First-principles data

| Crystal | System | Functional | Remark | Energy relative to the polar o-phase (Pca2_1) film [meV per formula unit] |
|---|---|---|---|---|
| polar orthorhombic (Pca21) Hf0.5Zr0.5O2 with Al on 6.25% of the cation sites and compensating vacancies on 1.56% of the O sites | clamped to the polar phase's (111) plane at +1% biaxial strain, in its own lowest orientation, one quasi-random Hf15Zr15Al2O63 cell | r2SCAN+rVV10 | not checked against measurements | 0.0 |